Simulation summary

r2SCAN molecular dynamics predicts that one impact of a neutral 25 eV Xe atom on rearranged form of amorphous SiO2 with F (incident along the normal, on a line that passes 0.56 Å from F 1.4 Å below the top and 0.92 Å from Si 2.3 Å below the top, slab at 0 K) (remark: the total energy wasn't well conserved; one trajectory, not a mean; a learned potential made the glass) has a highest single-atom oxygen recoil energy in the target of 3.03 eV, a highest single-atom silicon recoil energy in the target of 2.37 eV and a highest single-atom fluorine recoil energy in the target of 6.93 eV.